Computed values

Within r2SCAN+rVV10, BiCuSrAs (P4/nmm) is found to have an EFG V_zz (Sr) of 0.63 ×10²¹ V/m², a quadrupole asymmetry parameter for strontium of 0.00, an abs(C_Q) for Sr of 4.67 MHz, a highest Sr NQR frequency of 0.779 MHz, an EFG V_zz (Cu) of -0.20 ×10²¹ V/m² and a quadrupole asymmetry parameter for copper of 0.00.
Within r2SCAN+U, WTaK2O6 (Fm-3m) is found to have a mean Bader basin volume V_Bader of K of 15.2 Å3, a mean Bader basin volume V_Bader of Ta of 9.3 Å3, a mean Bader basin volume V_Bader of W of 9.3 Å3 and a mean Bader basin volume V_Bader of O of 12.6 Å3.
Within r²SCAN, Ag3Pd3Se8 (R-3m) is found to have a mean Bader effective charge Q_B of Ag of 0.36 e, a mean Bader effective charge Q_B of Pd of 0.34 e and a mean Bader effective charge Q_B of Se of -0.26 e.
BiRbS2 (R-3m) was studied in r2SCAN+rVV10, where its bulk modulus B equals 44 GPa.